DFT results

r²SCAN with HSE06 band edges gives a Si vacancy defect in Ca₄SiN₄ [P2₁/c, monoclinic] a transition level above valence band (+1/0) of 1.46 eV, a transition level below conduction band (+1/0) of 1.00 eV, a transition level above valence band (0/-1) of 1.60 eV and a transition level below conduction band (0/-1) of 0.86 eV.
HSE06 gives a B vacancy defect in Zn₄B₆O₁₃ [I4̄3m, cubic] (remark: further charges may be stable) a transition level above valence band (0/-1) of 2.38 eV, a transition level above valence band (-1/-3) of 3.30 eV and a transition level below conduction band (-1/-3) of 2.18 eV.
HSE06 gives Bi on La's site in amorphous LaAlO3 (mean over sites) (remark: this method failed its lab check; a learned potential made the glass) a transition level above valence band (+1/0) of 0.84 eV, a transition level below conduction band (+1/0) of 4.42 eV, a transition level above valence band (0/-1) of 4.01 eV and a transition level below conduction band (0/-1) of 1.25 eV.
r²SCAN+rVV10 with HSE06 band edges gives W incorporated on the As sublattice in CuAsO₄ [C2/m, monoclinic] a transition level above valence band (+1/0) of 1.37 eV and a transition level below conduction band (+1/0) of 0.77 eV.
HSE06 predicts that P incorporated on the S sublattice in α-tin(II) sulfide has a transition level above valence band (0/-1) of 0.00 eV and a transition level below conduction band (0/-1) of 1.18 eV.
r²SCAN predicts that interstitial Cl in amorphous La2Hf2O7 (mean over sites) (remark: the same calculation in HSE06 failed its lab check; a learned potential made the glass) has a transition level above valence band (0/-1) of 0.25 eV.
r²SCAN with HSE06 band edges gives a Nb antisite on the Mg site in LaMg₂NbN₄ [Pmn2₁, orthorhombic] a transition level above valence band (0/-1) of 3.27 eV and a transition level below conduction band (0/-1) of 0.23 eV.
r²SCAN with HSE06 band edges predicts that Nb incorporated on the W sublattice in BiCuW₂O₈ [P1̄, triclinic] (remark: further charges may be stable) has a transition level above valence band (0/-1) of 0.59 eV and a transition level below conduction band (0/-1) of 1.76 eV.
r²SCAN with HSE06 band edges predicts that Dy vacancy in Sr2DyNbO6 [P21/c] (remark: 4f levels left out) has a transition level above valence band (+1/0) of 1.44 eV and a transition level below conduction band (+1/0) of 3.43 eV.
HSE06 gives the Ti interstitial in gallium(III) arsenide (GaAs) (remark: further charges may be stable) a transition level above valence band (+2/+1) of 0.56 eV and a transition level below conduction band (+2/+1) of 0.79 eV.
DD-RSH-CAM predicts that interstitial H in Al2BiSb [I-42d] has a transition level above valence band (+1/-1) of 0.41 eV and a transition level below conduction band (+1/-1) of 0.94 eV.
r²SCAN+rVV10 with HSE06 band edges predicts that Ni incorporated on the In sublattice in In₄As₃P [P4̄3m, cubic] (remark: further charges may be stable) has a transition level above valence band (0/-1) of 0.34 eV and a transition level below conduction band (0/-1) of 0.31 eV.
HSE06 gives Se on W's site in W3Te2Se4 [P-6m2] (site 1a at 0 0 0) (remark: further charges may be stable) a transition level above valence band (+2/+1) of 0.15 eV, a transition level below conduction band (+2/+1) of 0.94 eV, a transition level above valence band (+1/0) of 0.46 eV, a transition level below conduction band (+1/0) of 0.63 eV, a transition level above valence band (0/-2) of 0.98 eV and a transition level below conduction band (0/-2) of 0.10 eV.
HSE06 gives O on P's site in PtSi3P2 [P1] (site 1a at 0.94 0.56 0.6) a transition level above valence band (+1/0) of 0.60 eV, a transition level below conduction band (+1/0) of 0.42 eV, a transition level above valence band (0/-1) of 0.85 eV and a transition level below conduction band (0/-1) of 0.17 eV.
HSE06 gives Y vacancy in Y3Au3Sb4 [I-43d] (remark: further charges may be stable) a transition level above valence band (-1/-3) of 0.49 eV and a transition level below conduction band (-1/-3) of 0.48 eV.
HSE06 gives a Cl vacancy defect in Cd₂AsCl₂ [P2₁/c, monoclinic] (site multiplicity 4, Wyckoff letter e, coordinates 0.42 0.2 0.92) a transition level above valence band (-1/-3) of 1.87 eV and a transition level below conduction band (-1/-3) of 0.04 eV.
DD-RSH-CAM predicts that interstitial H in K₂Zn(H₂P₂O₇)₂·2H₂O [P1̄, triclinic] has a transition level above valence band (+1/-1) of 6.56 eV and a transition level below conduction band (+1/-1) of 3.83 eV.
r²SCAN with HSE06 band edges predicts that Nb incorporated on the Hf sublattice in BaHf₂O₅ [C2/m, monoclinic] (Wyckoff 4i, at 0.46 0 0.29 in direct coordinates) has a transition level above valence band (+1/0) of 3.94 eV, a transition level below conduction band (+1/0) of 1.17 eV, a transition level above valence band (0/-1) of 4.48 eV and a transition level below conduction band (0/-1) of 0.63 eV.
HSE06 gives a Te antisite on the Ge site in α-germanium monotelluride [R3m, rhombohedral] (remark: further charges may be stable) a transition level above valence band (+2/0) of 0.20 eV and a transition level below conduction band (+2/0) of 0.53 eV.
r²SCAN with HSE06 band edges predicts that Co on Sc's site in Sr2ScSbO6 [P21/c] (remark: further charges may be stable) has a transition level above valence band (+4/+2) of 0.10 eV and a transition level above valence band (+2/+1) of 0.67 eV.
HSE06 gives interstitial Ge in PdGeS₃ [C2/m, monoclinic] (remark: further charges may be stable) a transition level above valence band (+2/+1) of 0.88 eV, a transition level below conduction band (+2/+1) of 1.34 eV, a transition level above valence band (+1/0) of 1.02 eV and a transition level below conduction band (+1/0) of 1.20 eV.
HSE06 predicts that interstitial Al in chalcopyrite InAlAs₂ [I4̄2d, tetragonal] has a transition level above valence band (0/-1) of 1.56 eV and a transition level below conduction band (0/-1) of 0.08 eV.
HSE06 gives Sb vacancy in Sr3Al3Ge2SbO14 [P321] (remark: further charges may be stable) a transition level above valence band (-1/-3) of 3.10 eV, a transition level below conduction band (-1/-3) of 2.37 eV, a transition level above valence band (-3/-4) of 3.22 eV and a transition level below conduction band (-3/-4) of 2.25 eV.
r²SCAN gives F on O's site next to F on O's site in ZrSiO4 [I41/amd] (remark: F_O–F_O(0) is lower with its parts further apart; the host may rearrange around F_O–F_O(0); the host may rearrange around F_O–F_O(-1)) a transition level above valence band (0/-1) of 4.99 eV.